According to r²SCAN, HfNb2Al4 [I4/mmm] has a cell volume per atom of 17.4 Å³/atom.